{"formula": "Cl-covered GaN(0001) having three Cl atoms for each four uppermost Ga", "case": "etch step *GaCl2 + *N + HF(g) + HF(g) → *GaCl2-F + *N-H + HF(g), where F is shared with Ga and Ga (HF splitting its H-F bond over GaCl2 and N, with a second HF as the proton's relay), A = 1.05 nm² per surface cell", "xc": "r2SCAN+rVV10", "remark": "not checked against measurements; a higher saddle may lie on the way; other bonds change too; the polar slab has an unscreened field; the product isn't quite the equation's; the saddle covers only a later part of the step; the saddle covers only part of the step", "reverse barrier (from an intermediate) [eV]": 0.78}
{"formula": "an In vacancy near the interface of Al2O3 on In-terminated InP(001)", "case": "1.2 Å into the InP from interface 1, the upper cation-terminated (001) face of InP against Al2O3, at a site bonded to 2 O + 2 P", "xc": "TASK", "remark": "one site in one model; a metastable level in HSE06; the defect moves or rebonds away from this site; the same calculation in HSE06 missed its lab check", "transition level above valence band of InP (0/-1) [eV]": 0.53}
{"formula": "alpha-Al2O3", "sg": "R-3c", "case": "Ca on Al's site next to F on O's site, in its lowest form at each charge", "xc": "HSE06 hybrid DFT", "remark": "the supercell may bias an open shell's anisotropy; not checked against measurements", "change in formation energy at a hydrostatic volume change of -1.5% (charge +1, Fermi level at the valence band top) [meV]": 324, "change in formation energy at a hydrostatic volume change of +1.5% (charge +1, Fermi level at the valence band top) [meV]": -323, "change in formation energy at -2% biaxial strain in the (001) plane (charge +1, Fermi level at the valence band top) [meV]": 769, "change in formation energy at +2% biaxial strain in the (001) plane (charge +1, Fermi level at the valence band top) [meV]": -564, "change in formation energy at -1% strain under uniaxial stress along [100] in the most favourable orientation (charge +1, Fermi level at the valence band top) [meV]": 87, "change in formation energy at +1% strain under uniaxial stress along [100] in the most favourable orientation (charge +1, Fermi level at the valence band top) [meV]": -151}
{"formula": "a 5-atom Sn cluster on Si(111), with one CH3 on each top Si atom", "case": "lowest form found, unreacted with the surface", "xc": "GGA-PBEsol", "remark": "the same calculation in r2SCAN+rVV10 missed its lab check; the program warned about an electronic state", "binding energy per atom against free atoms (positive if bound) [eV]": 2.74}